Compound; Case; Functional; Remark; Result
H diffusion in the fcc Ir matrix, away from grain boundaries; -; PBEsol; the same calculation in r2SCAN missed its lab check; "energy of the substitutional H above the most stable state of H there 0.99 eV; energy of the interstitial H above the most stable state of H there 0.00 eV"
(101) surface of α-cristobalite SiO₂ with 4.9 Q³ silanols/nm²; "band of the rock of CH3 bonded to C (the 4th highest in wavenumber of 5 such; one mode per cell) at the reacting site after the step O-SiMe3* + [AlMe2(OiPr)]2 → O-Al2Me3(OiPr)2* + SiMe4 (earlier: SiMe3(NMe2) binds at O-H and loses NMe2 as HNMe2), in-plane cell area of 1.6 nm²"; rev-vdW-DF2; "not checked against measurements; the product may have lower forms"; infrared intensity (per cell, field normal to the surface) 0.6 km/mol
Cl-terminated Si(100)-(2×1) with 3.4 Cl per nm² replaced by F; one impact of a neutral 25 eV Ar atom, incident along the surface normal, on a trajectory passing 1.55 Å from the F atom 1.5 Å above the top and 1.89 Å from the Si atom at the top, substrate at 0 K; r²SCAN molecular dynamics; one trajectory, not a mean; "kinetic energy of the atoms that stay (at the run's end, after 551 fs) 7.59 eV; gain in potential energy (at the run's end, after 551 fs) 6.90 eV; energy carried off by the damping that stands for the surrounding solid (at the run's end, after 551 fs) 9.40 eV"
transition state of the gas-phase protolysis Cu(dmap)2 + CH3CH(CH3)OH → Cu(CH3CH(CH3)O)(dmap) + Hdmap; "doublet path; Hdmap: 1-dimethylamino-2-propanol, dmap: 1-dimethylamino-2-propoxide"; ωB97X-D3(BJ); -; "Cu-N distance (breaking bond) 2.05 Å; Cu-N Mayer bond order (breaking bond) 0.78; H-O distance (breaking bond) 1.32 Å; H-O Mayer bond order (breaking bond) 0.36; Cu-O distance (forming bond) 2.16 Å; Cu-O Mayer bond order (forming bond) 0.34"
gas-phase reaction WCl5 + Si(NH2)(OSiH3)3 → W(NHSi(OSiH3)3)Cl4 + HCl; "second reactant: a molecular model of an amino group on oxide; surface modeled: silicon oxynitride"; ωB97X-D3(BJ); -; "reaction entropy at 298 K and 1 bar -58.3 J/(mol K); zero-point contribution to the reaction enthalpy -7.0 kJ/mol"
gas-phase dissociative ionization e⁻ + TiCl3(hfac) → TiCl2(hfac) + Cl⁺ + 2 e⁻; hfac: hexafluoroacetylacetonato; PBE0-D3(BJ)//ωB97X-D3(BJ); not checked against measurements; thermochemical threshold energy at 0 K 15.88 eV
transition state for conversion of SiBr₄ and (CH₃)₂NNH₂ into SiBr₃NHN(CH₃)₂ and HBr by homogeneous vapor-phase protonolysis; on the singlet surface; ωB97X-D3(BJ); -; "Si-Br distance (breaking bond) 3.06 Å; Si-Br Mayer bond order (breaking bond) 0.32; H-N distance (breaking bond) 1.07 Å; H-N Mayer bond order (breaking bond) 0.76; Si-N distance (forming bond) 1.85 Å; Si-N Mayer bond order (forming bond) 0.94"
surface-hydroxylated m-ZrO₂(1̄11) (4.5 OH_br/nm²); "C atom (bonded to 2 H, N and C; one of 4 alike) of intact adsorbed Zr(NEtMe)4, surface coverage 0.75 nm⁻²"; PBEsol ΔSCF on r²SCAN+rVV10 geometries; "its lab check passed, but had no case like this; a bond of the surface opens"; core-level C 1s binding energy (from the vacuum level of the adsorbate-free surface, calibrated to one measured line) 289.88 eV
C-site vacancy in the interface region of SiO₂ on a 4H-SiC(11̄00) substrate; on the 4H-SiC side, 5.6 Å from interface 2, site with 4 Si nearest neighbors; r2SCAN; "one site in one model; the same calculation in HSE06 missed its lab check"; "transition level above valence band of 4H-SiC (+2/+1) 1.13 eV; transition level above valence band of 4H-SiC (+1/0) 1.40 eV; transition level above valence band of 4H-SiC (0/-1) 2.21 eV; transition level above valence band of 4H-SiC (-1/-2) 2.36 eV"
single Mg adatom on monolayer MoTe₂; -; HSE06//r²SCAN+rVV10; the same calculation in r2SCAN+rVV10 missed its lab check on barriers; hopping diffusion barrier in the easiest direction 0.041 eV
amorphous phase of In-Ga-Zn-O with 1:3:2 cation stoichiometry; "Zn atom (bonded to 4 O; 3.92 Å from the defect) (the higher in coupling of 2 such) at an O vacancy holding one H (charge +1; as H on metal; the missing O was bonded to 1 Ga and 3 Zn; nearest metals Zn at 1.9 Å, Zn at 1.9 Å, Ga at 2.4 Å, Zn at 3.0 Å and Ga at 3.4 Å)"; HSE06 on r²SCAN geometries; "such values missed their lab check; a learned potential made the glass"; quadrupole coupling C_Q of ⁶⁷Zn -13.2 MHz
C diffusion along the coincidence interface of Rh(111) with TiN(001); matched at 16:11 surface cells, rotated by 4.3°, TiN strained by 2.4% and -0.8%; PBEsol; "the same calculation in r2SCAN missed its lab check; an idealized interface"; segregation energy from its most stable site in bulk Rh (negative if bound) -0.85 eV